{"formula": "SnSi₅Ge₆", "sg": "Pmm2, no. 25", "xc": "LAK", "calculated largest Eg near the Fermi energy [eV]": 0.705, "calculated HOMO-LUMO energy gap ΔEHL [eV]": 0.705}
{"formula": "Ba2CaReS6", "sg": "I4/m", "xc": "PBE", "ΔHf [eV per atom]": -1.30}